Calculated properties

monoclinic Y4CoAg(100) (No. 15), d_slab = 8.1 Å
functional: DFT (r2SCAN)
remark: doubtful: it includes the strain energy of another functional's geometry
surface energy: 1.09 J m-2

monoclinic Ga4BNP4(010) (No. 8), d_slab = 7.2 Å
functional: MACE-MPA-0 (machine-learned potential)
surface energy: 0.53 J m-2

CdAs2 (Pna21), (010) surface, 8.5 Å film
functional: PBEsol+D3(BJ)
remark: doubtful: it includes the strain energy of another functional's geometry
surface energy: 0.90 J m-2

tetragonal Ta4NbC4(001) (No. 87), d_slab = 4.4 Å
functional: hybrid DFT (HSE06)
remark: doubtful: it includes the strain energy of another functional's geometry
surface energy: 2.18 J m-2

MnFe2Ni (P4mm), (110) surface, 3.4 Å film
functional: HISS
remark: doubtful: it includes the strain energy of another functional's geometry
surface energy: 0.58 J m-2

In5AsSb4 (I-4), (100) surface, 5.1 Å film
functional: GAM
remark: doubtful: it includes the strain energy of another functional's geometry
surface energy: 0.49 J m-2

tetragonal Y5PtAu4(101) (No. 123), d_slab = 3.5 Å
functional: DFT (r2SCAN)
surface energy: 1.38 J m-2

monoclinic SrAuBiSe3(010) (No. 11), d_slab = 12.2 Å
functional: DFT (r2SCAN)
surface energy: 0.32 J m-2

tetragonal ordered Ta2W2.5Mo0.5(110) (No. 123), d_slab = 9.0 Å
functional: DFT-PBEsol
surface energy: 3.22 J m-2

tetragonal Nb5S4(101) (No. 87), d_slab = 12.5 Å
functional: PET-MAD-S 1.6 (machine-learned potential)
surface energy: 1.50 J m-2

tetragonal RbK2PtO4(100) (No. 119), d_slab = 6.3 Å
functional: WC
remark: doubtful: it includes the strain energy of another functional's geometry
surface energy: 0.48 J m-2

CaMgGe (Pnma), (001) surface, 8.3 Å film
functional: MS-B86bl
remark: doubtful: it includes the strain energy of another functional's geometry
surface energy: 0.81 J m-2

W2Mo5 (I4/mmm), (001) surface, 11.0 Å film
functional: PET-MAD-S 1.6 (machine-learned potential)
surface energy: 3.49 J m-2

SrAg2Al2 (I4/mmm), (100) surface, 6.5 Å film
functional: r2SCAN+SOC
remark: doubtful: it includes the strain energy of another functional's geometry
surface energy: 0.91 J m-2

hexagonal KLuO2(11-20) (No. 194), d_slab = 8.4 Å
functional: r2SCAN+D3(BJ)-ATM
surface energy: 1.38 J m-2

monoclinic SrCoGe2O6(001) (No. 15), d_slab = 7.9 Å
functional: rigid-ion Morse (force field)
surface energy: 1.13 J m-2

orthorhombic IrCo5Al6(010) (No. 65), d_slab = 6.1 Å
functional: hybrid DFT (HSE06)
remark: doubtful: it includes the strain energy of another functional's geometry
surface energy: 2.59 J m-2

cubic SrLaAuGe(110) (No. 216), d_slab = 5.3 Å
functional: DFT (r2SCAN)
surface energy: 0.63 J m-2

Heusler HfPd2Al(110), d_slab = 4.5 Å
functional: DFT (r2SCAN)
surface energy: 1.60 J m-2

cubic GdHg(110) (No. 221), d_slab = 13.1 Å
functional: DFT (r2SCAN)
surface energy: 0.91 J m-2

MgHgS2 (Pna21), (100) surface, 7.1 Å film
functional: vdW-DF2
remark: doubtful: it includes the strain energy of another functional's geometry
surface energy: 0.49 J m-2

MnFe7 (I4/mmm), (100) surface, 5.9 Å film
functional: hybrid DFT (HSE06)
remark: doubtful: it includes the strain energy of another functional's geometry
surface energy: 1.94 J m-2

trigonal Li2TiN2(11-20) (No. 164), d_slab = 7.6 Å
functional: HSE12s
remark: doubtful: it includes the strain energy of another functional's geometry
surface energy: 1.95 J m-2

V8Ni (I4/mmm), (100) surface, 4.3 Å film
functional: MEAM (force field)
surface energy: 2.57 J m-2

tetragonal Zn2SnSiAs4(100) (No. 121), d_slab = 11.4 Å
functional: HISS
remark: doubtful: it includes the strain energy of another functional's geometry
surface energy: 0.92 J m-2

Cd5HgTe6 (C2), (100) surface, 6.9 Å film
functional: hybrid DFT (HSE06)
surface energy: 0.26 J m-2

tetragonal Ba2InO3F(100) (No. 129), d_slab = 10.4 Å
functional: optPBE-vdW
remark: doubtful: it includes the strain energy of another functional's geometry
surface energy: 0.81 J m-2

tetragonal MgCuZn2Se4(100) (No. 121), d_slab = 5.6 Å
functional: DFT (r2SCAN)
surface energy: 1.02 J m-2

hcp Ni (P63/mmc), (11-20) surface, 6.1 Å film
functional: DFT (LDA)
remark: doubtful: it includes the strain energy of another functional's geometry
surface energy: 2.86 J m-2
experiment: Ni (Fm-3m): mean surface energy = 2.28 J/m² (crystal-vapor)

Cd4HgSSe4 (Imm2), (100) surface, 8.6 Å film
functional: DFT (r2SCAN)
surface energy: 0.33 J m-2

monoclinic Pd3InSn(100) (No. 12), d_slab = 14.6 Å
functional: DFT (r2SCAN)
surface energy: 0.91 J m-2

orthorhombic Pd4Ni2Ge2Si(010) (No. 38), d_slab = 16.3 Å
functional: hybrid DFT (HSE06)
remark: doubtful: it includes the strain energy of another functional's geometry
surface energy: 1.67 J m-2